Computed values

## CaO2 [Cmcm]
HSE06 results
volume: 14.2 Å³ per atom